First-principles data

the aqueous equilibrium [P(OH)4]⁺ ⇌ [PO(OH)3] + H⁺ | ωB97M-V/SMD//B3LYP-D4 with no outer waters and a literature proton hydration energy (remark: this method missed its lab check; the method's mean absolute error on like measurements is 4.1 log units) | pKa at 25 °C -12.1 | standard Gibbs energy of reaction at 25 °C -68.9 kJ/mol
reaction [Al(H2O)6]³⁺ ⇌ [Al(OH)(H2O)5]²⁺ + H⁺ in aqueous solution | ωB97M-V/SMD//B3LYP-D4 with no outer waters and a literature proton hydration energy (remark: this method missed its lab check; the method's mean absolute error on like measurements is 4.1 log units) | pKa at 25 °C -2.9 | standard Gibbs energy of reaction at 25 °C -16.5 kJ/mol
aqueous deprotonation with ligand loss [Ce(C3H2O4)(H2O)8]⁺ → [Ce(C3H2O4)(OH)(H2O)6] + H2O + H⁺, ligand, in any protonation state: malonate | ωB97M-V/SMD//B3LYP-D4 with 12 explicit outer waters (remark: this method missed its lab check; the method's mean absolute error on like measurements is 1.6 log units) | pKa at 25 °C 5.1 | standard Gibbs energy of reaction at 25 °C 29.1 kJ/mol
aqueous-phase deprotonation [Ga(C2HO4)(H2O)5]²⁺ → [Ga(C2O4)(H2O)4]⁺ + H⁺ + H2O, ligand, in any protonation state: oxalate | ωB97M-V/SMD//B3LYP-D4 with 12 explicit outer waters (remark: this method missed its lab check; the method's mean absolute error on like measurements is 1.6 log units) | pKa at 25 °C -3.8 | standard Gibbs energy of reaction at 25 °C -21.9 kJ/mol